isolated slab of 10 cation layers cleaved from bulk α-Ga$_{2}$O$_{3}$ (corundum, R$\bar{3}$c) along the (10$\bar{1}$0) plane, indices for (a, b, c) = (5.0, 5.0, 13.4) Å, 3 H$_{2}$O(ads) per 67 Å² on each side / r²SCAN+rVV10 (remark: not checked against measurements) / surface relaxation of the metal-layer spacing d_1,2 compared with the bulk crystal (first layer outermost, mean of both surfaces): 2.7 % / surface relaxation of the metal-layer spacing d_2,3 compared with the bulk crystal (first layer outermost, mean of both surfaces): 1.2 % / surface relaxation of the metal-layer spacing d_3,4 compared with the bulk crystal (first layer outermost, mean of both surfaces): -0.5 % / surface relaxation of the metal-layer spacing d_4,5 compared with the bulk crystal (first layer outermost, mean of both surfaces): 0.1 % / surface relaxation of the metal-layer spacing d_5,6 compared with the bulk crystal (first layer outermost, mean of both surfaces): -0.2 %
a free-standing (100) film of 6 cation layers cut from rutile (P42/mnm) SnO2, 2×1 cell, with 2 × (O replaced by 2 F) on each face per 30 Å² cell / r²SCAN+rVV10 (remark: not checked against measurements) / surface relaxation of the metal-layer spacing d_1,2 compared with the bulk crystal (first layer outermost, mean of both surfaces): -1.5 % / surface relaxation of the metal-layer spacing d_2,3 compared with the bulk crystal (first layer outermost, mean of both surfaces): -0.2 % / surface relaxation of the metal-layer spacing d_3,4 compared with the bulk crystal (first layer outermost, mean of both surfaces): -0.1 %
a free-standing (001) film of 2 cation layers cut from polar orthorhombic (Pca21) ZrO2, polar axis c, 1×2 cell, with 1 × (O²⁻ added on the positive face and O²⁻ taken off on the negative face) per 53 Å² cell, faces named by its polarization as cut / r²SCAN+rVV10 (remark: not checked against measurements; the film left that phase as it relaxed, and what it became depends on the search) / bulk-referenced out-of-plane strain between cation planes 1 and 2 (labeled from the face with positive bound polarization charge): -10.3 %